Simulation summary

According to HISS, C on O's site near the interface of amorphous HfO2 on amorphous InGaZnO4 (6.7 Å into the amorphous InGaZnO4 from interface 1) (remark: one site in one model; a metastable level in HSE06; a nearby site is lower; a lower state of another sort isn't counted; includes a wider rearrangement of the stack; the same calculation in HSE06 missed its lab check) has a Fermi level above the amorphous InGaZnO4 VBM at which charge states +3 and +2 have equal formation energy of 1.45 eV. According to TASK, a vacant O site with 2 N occupying 2 adjacent O sites, near the amorphous Al2O3/amorphous InGaZnO4 interface (2.0 Å into the amorphous Al2O3 from interface 1) (remark: one site in one model; includes a wider rearrangement of the stack; the same calculation in HSE06 missed its lab check) has a Fermi level above the amorphous InGaZnO4 VBM at which charge states +1 and 0 have equal formation energy of 2.17 eV. At the HSE06 level, C substituting for O, with H added, near the a-SiO2/a-InGaZnO4 interface (4.0 Å into the amorphous InGaZnO4 from interface 1) (remark: one site in one model; a metastable level; the glass itself may hold the carrier; the passivant doesn't stay bonded at the defect; includes a wider rearrangement of the stack; an unsure charge correction; its depth differs with its charge; this method missed its lab check) shows a Fermi level above the amorphous InGaZnO4 VBM at which charge states +6 and +5 have equal formation energy of 0.80 eV.